Calculations on ordered Si<sub>0.25</sub>Ge<sub>0.75</sub> [P-4m2] with DFT (LDA) (remark: without LO-TO splitting) yield a highest-frequency Γ mode without LO–TO splitting of 401 cm-1. With MACE-MPA-0 (machine-learned potential), we obtain for GdTiO2S [P4/mmm] a bulk modulus B of 132 GPa. Calculations on In<sub>6</sub>PNAs<sub>4</sub> [Pmm2] (+2.4% biaxial strain in the (001) plane) with DFT-PBEsol yield a d<sub>max</sub> from As to its first coordination shell of 2.694 Å and a strain perpendicular to the (001) plane of -2.974 %. Calculations on Mg<sub>3</sub>Hg<sub>3</sub>Zn<sub>2</sub>S<sub>8</sub> [C2/m] with DFT-PBE yield a calculated band gap of 1.49 eV. In experiments on WSe2 (P63/mmc), the bulk modulus is 72 GPa. Calculations on 3R-WSe<sub>2</sub> [R3m] with GFN1-xTB (tight binding) (remark: doubtful: it relaxed to a cell whose proportions differ from the given one's by over 8%) yield a bulk modulus B of 54 GPa. Calculations on PtSe [Fm-3m] with PET-OMAD-S (machine-learned potential) yield a G<sub>Hill</sub> of 29.10 GPa, an E<sub>VRH</sub> of 81.75 GPa, an elastic modulus C<sub>11</sub> of 276.0 GPa, an elastic modulus C<sub>12</sub> of 76.91 GPa, an elastic modulus C<sub>44</sub> of 8.44 GPa and a ν<sub>H</sub> of 0.405. With DFT-PBE, we obtain for ordered Hg<sub>0.25</sub>Mg<sub>0.75</sub>S [P3m1] (remark: without LO-TO splitting) a highest-frequency Γ mode without LO–TO splitting of 371 cm-1. Calculations on Fe<sub>3</sub>Ni<sub>4</sub>Hg [Pmmm] (-0.8% biaxial strain in the (001) plane) with DFT-PBE yield a calculated band gap of 0.00 eV. With PET-OMat-S (machine-learned potential), we obtain for MnFe<sub>2</sub> [P-3m1] (remark: without LO-TO splitting) a highest-frequency Γ mode without LO–TO splitting of 237 cm-1. Calculations on Hf<sub>3</sub>Zr<sub>3</sub>TiN<sub>7</sub> [I4mm] (-3.6% biaxial strain in the (100) plane, other dimensions held) with DFT-PBE yield a mean nearest-neighbour (NN) spacing of 2.155 Å, a minimum distance from Zr to its nearest neighbors of 2.114 Å and a d<sub>max</sub> from Zr to its first coordination shell of 2.239 Å. With HSE06@PBE, we obtain for a 2D slab of ZnSnBr<sub>6</sub> a CBM depth below vacuum of 4.71 eV. Calculations on Pb2BiTaO6 [Amm2] (-2.25% biaxial strain in the (001) plane) with PET-OMat-S (machine-learned potential) yield a V/N of 18.1 Å³/atom.